Simulation summary

With r2SCAN meta-GGA, we obtain for Ni₂GaO₄ (Fd3̄m) (element: Ga) an avg. screening shift (Ga 2p3/2) of 1.15 eV.